Calculated properties

- Mg$_{6}$Zr$_{4}$As$_{5}$Se$_{5}$ [P$\bar{3}$m1]: r²SCAN+rVV10 energy above competing phases 21 meV/atom, states at Fermi level 0.29 per eV per atom
- Si$_{2}$Te$_{3}$ [P$\bar{3}$1m]: r²SCAN+rVV10 density 4.42 g/cm³, cohesive energy 3.50 eV/atom; vs experiment: Si2Te3 (hexagonal, P-31c): density = 4.53 g/cm³ (X-ray)
- LuScBe$_{2}$Ga$_{2}$ [P$\bar{6}$m2]: r2SCAN meta-GGA bulk modulus 93 GPa
- LiCrTcO$_{4}$ [Pc]: r²SCAN+U formation energy -2.10 eV per atom
- NaNiF2 [P4/mmm]: r2SCAN meta-GGA largest atomic moment 1.08 μB, magnetisation 0.00 T, lead of parallel spins over the best other order -63 meV per magnetic atom
- RbReO4 [I41/a]: evGW0 calculated band gap 7.82 eV
- BiCu3Ir4O12 [Im-3]: r2SCAN meta-GGA calculated band gap 0.00 eV
- CuRuF$_{8}$ [P$\bar{1}$]: r2SCAN meta-GGA density 4.10 g/cm³, energy above competing phases 110 meV/atom, cohesive energy 3.43 eV/atom